DFT results

According to PBEsol+DMFT, Mo2W3Ta2 in R-3m, #166 has a largest long-lived d-shell local moment in the paramagnetic state of 0.000 Bohr magnetons, a max. d-shell μ_inst of 1.711 Bohr magnetons and a quasiparticle mass renormalisation of 1.022.

At the PBEsol+DMFT level, Co7Mn in Im-3m, #229 shows a largest long-lived d-shell local moment in the paramagnetic state of 3.170 Bohr magnetons and a max. d-shell μ_inst of 3.419 Bohr magnetons.

According to PBEsol+DMFT, AuMn3N in P-4m2, #115 (under biaxial strain of +1.5% in the (110) plane) has a largest long-lived d-shell local moment in the paramagnetic state of 3.635 Bohr magnetons and a max. d-shell μ_inst of 3.784 Bohr magnetons.

At the PBEsol+DMFT level, ordered FeCu2Se0.5S1.5 in Cm, #8 shows a largest long-lived d-shell local moment in the paramagnetic state of 0.558 Bohr magnetons, a max. d-shell μ_inst of 1.829 Bohr magnetons and a quasiparticle mass renormalisation of 1.426.

At the PBEsol+DMFT level, Sn2AgAuNi in P3m1, #156 shows a largest long-lived d-shell local moment in the paramagnetic state of 0.028 Bohr magnetons, a max. d-shell μ_inst of 0.939 Bohr magnetons and a quasiparticle mass renormalisation of 1.110.

According to PBEsol+DMFT, CoNi3Hf4 in Pmmm, #47 has a largest long-lived d-shell local moment in the paramagnetic state of 0.279 Bohr magnetons, a max. d-shell μ_inst of 1.451 Bohr magnetons and a quasiparticle mass renormalisation of 1.219.

According to PBEsol+DMFT, IrTiSi in Pnma, #62 (uniaxial [001] strain of -0.5%) has a largest long-lived d-shell local moment in the paramagnetic state of 0.160 Bohr magnetons, a max. d-shell μ_inst of 1.605 Bohr magnetons and a quasiparticle mass renormalisation of 1.143.

At the PBEsol+DMFT level, Mn3Cu in Pmmn (-2.25% uniaxial strain along [001]) shows a largest long-lived d-shell local moment in the paramagnetic state of 0.947 Bohr magnetons, a max. d-shell μ_inst of 2.278 Bohr magnetons and a quasiparticle mass renormalisation of 2.011.

According to PBEsol+DMFT, GaCuV2 in Ama2, #40 has a largest long-lived d-shell local moment in the paramagnetic state of 0.576 Bohr magnetons, a max. d-shell μ_inst of 2.038 Bohr magnetons and a quasiparticle mass renormalisation of 1.456.

According to PBEsol+DMFT, CsCl-type CoSi in Pm-3m, #221 (uniaxial [001] strain of -0.8%) has a largest long-lived d-shell local moment in the paramagnetic state of 0.263 Bohr magnetons, a max. d-shell μ_inst of 1.314 Bohr magnetons and a quasiparticle mass renormalisation of 1.455.

At the PBEsol+DMFT level, CrBiBr6 in C2, #5 shows a largest long-lived d-shell local moment in the paramagnetic state of 3.136 Bohr magnetons and a max. d-shell μ_inst of 3.305 Bohr magnetons.

At the PBEsol+DMFT level, Ni8Co4Fe in C2/m, #12 (pressurized to 8 GPa) shows a largest long-lived d-shell local moment in the paramagnetic state of 2.071 Bohr magnetons and a max. d-shell μ_inst of 2.487 Bohr magnetons.

According to PBEsol+DMFT, Al3Co4Nb in I4/mmm, #139 (under biaxial strain of -2% in the (001) plane) has a largest long-lived d-shell local moment in the paramagnetic state of 0.300 Bohr magnetons, a max. d-shell μ_inst of 1.701 Bohr magnetons and a quasiparticle mass renormalisation of 1.589.

At the PBEsol+DMFT level, CoNiAgCu in Pmm2 (-0.5% uniaxial strain along [001]) shows a largest long-lived d-shell local moment in the paramagnetic state of 1.362 Bohr magnetons, a max. d-shell μ_inst of 1.754 Bohr magnetons and a quasiparticle mass renormalisation of 4.100.

According to PBEsol+DMFT, Ti4N3 in R-3m, #166 has a largest long-lived d-shell local moment in the paramagnetic state of 0.105 Bohr magnetons, a max. d-shell μ_inst of 1.523 Bohr magnetons and a quasiparticle mass renormalisation of 1.175.

According to PBEsol+DMFT, CoNiAg2 in P-6m2 has a largest long-lived d-shell local moment in the paramagnetic state of 1.689 Bohr magnetons and a max. d-shell μ_inst of 1.890 Bohr magnetons.

At the PBEsol+DMFT level, In2Ni12CrV in I4/mmm, #139 shows a largest long-lived d-shell local moment in the paramagnetic state of 2.055 Bohr magnetons and a max. d-shell μ_inst of 2.809 Bohr magnetons.

According to PBEsol+DMFT, BaNiS2O8 in R-3 has a largest long-lived d-shell local moment in the paramagnetic state of 1.884 Bohr magnetons and a max. d-shell μ_inst of 1.915 Bohr magnetons.

At the PBEsol+DMFT level, RhBaO6I in P312, #149 shows a largest long-lived d-shell local moment in the paramagnetic state of 0.000 Bohr magnetons and a max. d-shell μ_inst of 1.044 Bohr magnetons.

At the PBEsol+DMFT level, CrNiSb2 in P63/mmc, #194 (remark: not the ground state) shows a largest long-lived d-shell local moment in the paramagnetic state of 4.048 Bohr magnetons and a max. d-shell μ_inst of 4.181 Bohr magnetons.

According to PBEsol+DMFT, Ni2PtCo2Mn3 in Fmm2, #42 (under biaxial strain of +2.4% in the (001) plane) has a largest long-lived d-shell local moment in the paramagnetic state of 3.255 Bohr magnetons and a max. d-shell μ_inst of 3.482 Bohr magnetons.

According to PBEsol+DMFT, CrCu2 in I4/mmm (remark: not the ground state) has a largest long-lived d-shell local moment in the paramagnetic state of 0.736 Bohr magnetons, a max. d-shell μ_inst of 2.217 Bohr magnetons and a quasiparticle mass renormalisation of 1.543.

According to PBEsol+DMFT, NiIr3La2P4 in P-4m2, #115 (sheared by +3.6% between the [110] and [001] axes) has a largest long-lived d-shell local moment in the paramagnetic state of 0.110 Bohr magnetons and a max. d-shell μ_inst of 0.994 Bohr magnetons.

At the PBEsol+DMFT level, MoTa4Si3C8 in P3m1, #156 shows a largest long-lived d-shell local moment in the paramagnetic state of 0.249 Bohr magnetons, a max. d-shell μ_inst of 1.767 Bohr magnetons and a quasiparticle mass renormalisation of 1.054.

At the PBEsol+DMFT level, Nb5Se2 in I4/mmm, #139 shows a largest long-lived d-shell local moment in the paramagnetic state of 0.131 Bohr magnetons, a max. d-shell μ_inst of 1.736 Bohr magnetons and a quasiparticle mass renormalisation of 1.116.

According to PBEsol+DMFT, Co7W in Fm-3m, #225 has a largest long-lived d-shell local moment in the paramagnetic state of 0.802 Bohr magnetons, a max. d-shell μ_inst of 1.639 Bohr magnetons and a quasiparticle mass renormalisation of 1.818.

At the PBEsol+DMFT level, Ni3Co4Pt in Pmm2, #25 (under biaxial strain of +2% in the (010) plane) shows a largest long-lived d-shell local moment in the paramagnetic state of 1.260 Bohr magnetons, a max. d-shell μ_inst of 1.754 Bohr magnetons and a quasiparticle mass renormalisation of 2.717.

According to PBEsol+DMFT, CoLi2Sr2O2Se2 in I4/mmm, #139 has a largest long-lived d-shell local moment in the paramagnetic state of 2.829 Bohr magnetons and a max. d-shell μ_inst of 2.870 Bohr magnetons.

According to PBEsol+DMFT, MnCa5Se6 in C2/m, #12 has a largest long-lived d-shell local moment in the paramagnetic state of 4.854 Bohr magnetons and a max. d-shell μ_inst of 4.869 Bohr magnetons.

According to PBEsol+DMFT, Sr2CrTaO6 in P4/mcc (remark: not the ground state) has a largest long-lived d-shell local moment in the paramagnetic state of 2.892 Bohr magnetons and a max. d-shell μ_inst of 3.042 Bohr magnetons.

According to PBEsol+DMFT, Mn2B in I4/mcm (-1.5% biaxial strain in the (001) plane) has a largest long-lived d-shell local moment in the paramagnetic state of 0.366 Bohr magnetons, a max. d-shell μ_inst of 1.961 Bohr magnetons and a quasiparticle mass renormalisation of 1.456.

According to PBEsol+DMFT, AlCo3Ti2 in P4/mmm, #123 (under biaxial strain of -1.5% in the (001) plane) has a largest long-lived d-shell local moment in the paramagnetic state of 0.495 Bohr magnetons, a max. d-shell μ_inst of 1.607 Bohr magnetons and a quasiparticle mass renormalisation of 1.575.